Simulation summary

According to LDA, WMo3O8 [P2/m] has a calculated band gap of 0.00 eV.
According to MS2, HfO$_4$Zr [Pnc2, orthorhombic] has a calculated band gap of 4.82 eV.
According to PBEsol, CuAu-I ordered GaInAs2 [P-4m2] (+1% biaxial strain in the (001) plane, other dimensions held) has a mean nearest-neighbor separation of 2.531 Å, a shortest As nearest-neighbour distance of 2.498 Å and a d$_{max}$ from As to its first coordination shell of 2.630 Å.
According to PET-OMat-S (machine-learned potential), CdI$_2$Mg$_3$N$_2$ [Cmm2, orthorhombic] has a min. optical phonon freq. at Γ (imag. as negative) of 61.95 cm^-1.
At the r2SCAN level, HfO$_8$Si$_2$Zr [C222, orthorhombic] shows a calculated band gap of 4.12 eV.
At the optB88-vdW level, Br$_2$Cl$_2$Nb [Cm, monoclinic] (P = 3 GPa) shows a calculated band gap of 0.77 eV.
At the TPSS level, HfGeO4 [P-4m2] (remark: doubtful) shows a direction-averaged hole mass m$_h$ (harmonic mean) of 1.628 m₀.
At the EAM (force field) level, TiW$_6$ [Fmmm, orthorhombic] ((001) in-plane biaxial strain of +2.4%) shows an average volume per atom of 16.6 A^3/atom.
According to MACE-MPA-0 (machine-learned potential), Ag$_3$Pd$_3$Sn$_2$ [Pmm2, orthorhombic] has a bulk modulus B of 94 GPa.
According to MACE-MPA-0 (machine-learned potential), CaO$_3$Ta [Pm-3m, cubic] has an average volume per atom of 13.0 A^3/atom.
According to WC, Cd2SeTe [R-3m] has an electronic DOS in a window of about ±0.2 eV centered on the Fermi energy of 0.326 states/eV per atom and a Fermi-surface average of v$_F$ of 4.680 10⁵ m/s.
At the PBEsol level, GeLaSc [I4/mmm, tetragonal] shows a min. optical phonon freq. at Γ (imag. as negative) of 70.87 cm^-1.
At the PBEsol level, CrS$_2$ [Fd-3m, cubic] ((001) in-plane biaxial strain of +3%) shows a density of 3.738 g/cc, a mean nearest-neighbor separation of 2.311 Å, a shortest S nearest-neighbour distance of 2.311 Å, a d$_{max}$ from S to its first coordination shell of 2.336 Å and a strain along the (001) plane normal of -3.260 %.
At the HSE06@PBE level, O$_6$PbSrZr$_2$ [Pmm2, orthorhombic] (at the lattice parameters of CaPbZr$_2$O$_6$) shows a calculated minimum direct energy gap of 4.879 eV.
According to PBE, cubic Cs$_3$Sb (uniaxial strain ∥ [110]: +1.2%) (remark: doubtful) has a direction-averaged hole mass m$_h$ (harmonic mean) of 0.665 m₀.
At the AM05 level, C$_4$Ge$_3$PbSi$_6$ [R3m, rhombohedral] shows an average volume per atom of 14.9 A^3/atom.